CoIrFe4Si2 [#115] | HSE06 | net magnetic moment μ: 1.54 μ_B/atom